DFT results

Calculations on the gas-phase dissociative electron attachment e⁻ + Ni(MeCp) → Ni⁻ + MeCp with B2GP-PLYP-D3(BJ)//ωB97X-D3(BJ) (remark: not checked against measurements) yield a minimum energy thermochemically required for the reaction at 0 K of 1.76 eV.